formula; system; functional; remark; As 3d EB(defective) − EB(pristine) in the initial-state picture for an atom 1.3 Å from the defect centre [eV]; initial-state contribution to the As 3d XPS binding-energy shift from the pristine crystal, averaged over 2 atoms 3.0 Å from the defect centre [eV]; initial-state contribution to the As 3d XPS binding-energy shift from the pristine crystal, averaged over 2 atoms 3.1 Å from the defect centre [eV]; As 3d EB(defective) − EB(pristine) in the initial-state picture for an atom 4.1 Å from the defect centre [eV]; As 3d EB(defective) − EB(pristine) in the initial-state picture for an atom 4.2 Å from the defect centre [eV]
cubic AlAs; Be_Al-Si_Al complex, defect charge of 0; r2SCAN; "such values missed their lab check; one k-point can split like atoms by about 0.3 eV"; 0.29; -0.30; 0.52; -0.31; 0.56